Calculated properties

When the etch step F2(g) → F (on a further Ge) + F (on the site's neighbour Si and a further Ge), with the surface's Si-Ge parted (the first reaction of F2 near the Si-Si back bond of (*Si)2SiF2; once the site has reacted with 1 F2) on F/Si0.5Ge0.5(100)-(2×1) at a coverage of one F on each dimer atom (near the site: one Si that starts bonded to Si at 2.33, Ge at 2.39, Ge at 2.39 and Ge at 2.40 Å, 1.22 nm² cell) is calculated with r2SCAN+rVV10 (remark: one random arrangement of the alloy), the Δμz per cell (TS − initial surface, z pointing out of the surface) is 0.00 e Å, the Hirshfeld partial charge on the reacting silicon in the transition state is -0.01 e and the change in outward dipole moment per cell from the initial surface to the adsorbed products is 0.04 e Å.
We ran r2SCAN+rVV10 on the etch step (*O)SiF3 + HF(g) → *OH + SiF4(g) (HF breaking the last Si-O back bond, with a neighbouring group of the surface as the proton's relay; once the site has reacted with 2 HF) on amorphous SiO2 with 1.4 free OH per nm² (at the Si that starts bonded to F at 1.56, F at 1.57, F at 1.58 and O at 1.59 Å, whose 1.59 Å bond breaks, 1.45 nm² cell) (remark: one patch of a glass that a learned potential made; one site of one small amorphous model; the saddle covers only a later part of the step; the surface is metastable, as it has a lower form) and found that its Δμz per cell (TS − initial surface, z pointing out of the surface) is -0.06 e Å.
When the reaction Si-H* + AlMe3 → Si-Me* + AlHMe2 (ligand's swap with surface hydrogen) on (2×1) dimer reconstruction of silicon (100) bearing one chemisorbed hydrogen atom on each dimer atom (periodic cell with a 1.18 nm² cross section) is calculated with r2SCAN+rVV10, the change in the supercell dipole moment along the outward surface normal from the pre-reaction surface to the TS is 0.12 e Å, the q_Hirshfeld(reacting Si) at the TS is 0.13 e, the q_Hirshfeld(reacting H) at the TS is -0.09 e, the q_Hirshfeld(reacting Al) at the TS is 0.40 e, the q_Hirshfeld(reacting C) at the TS is -0.21 e and the net change over the step in the simulation cell's out-of-plane dipole (positive outwards, initial surface to final surface, any gas-phase product removed) is 0.11 e Å.